Simulation summary

Ni at the Σ13 (431)[-111] symmetric tilt grain boundary in bcc Mo, most stable site, one solute atom per 1.01 nm² by r²SCAN -> shortest Ni-Mo distance from the solute 2.43 Å, Bader charge of the Ni solute -0.69 e, Voronoi volume of the Ni solute 14.8 Å³